Simulation summary

Task: estimate the r²SCAN+rVV10 result for the reaction Br* + H* → HBr (ligand's removal by adsorbed hydrogen; following HBr → Br* + H*) on bare Mo(110) (1.12 nm² cell) (remark: not checked against measurements).
Answer: reaction energy (to the separated products) 3.35 eV

Task: estimate the rev-vdW-DF2 result for the reaction CCNC* → C2* + CN* on Al/Co-terminated CoAl(110) (remark: not checked against measurements; the program warned about an electronic state).
Answer: reaction energy (each species adsorbed separately) -0.53 eV